crystal  case  method  remark  Mo character at the bottom of the conduction band [%]  minority-spin CBM minus majority-spin CBM [eV]
Zn2SnO4 (P4122) with Mo on 6.25% of the Zn sites (1.5×10²¹ cm⁻³)  periodic array of neutral dopants, site beside 6 O, at the undoped r2SCAN lattice, no spin-orbit coupling  TASK on r2SCAN geometries  not checked against measurements  1.3  0.049